Simulation summary

Task: estimate the r2SCAN result for Zn5PtSc6 (space group Cmmm).
Answer: platinum electric field gradient (Vzz) 4.27 ×10²¹ V/m² and ηQ(Pt) 0.30

Task: estimate the r2SCAN result for Zn8Ir (space group I4/mmm).
Answer: iridium electric field gradient (Vzz) 5.24 ×10²¹ V/m², ηQ(Ir) 0.00, abs(CQ) for Ir 103 MHz and highest-frequency Ir NQR line 51.7 MHz

Q: What does r2SCAN give for PtLi2 (space group P6/mmm)?
A: The platinum electric field gradient (Vzz) is -29.4 ×10²¹ V/m² and the ηQ(Pt) is 0.00.

Task: estimate the r2SCAN result for AuAg2RhBa6 (space group P21/c).
Answer: gold electric field gradient (Vzz) 4.92 ×10²¹ V/m² and ηQ(Au) 0.91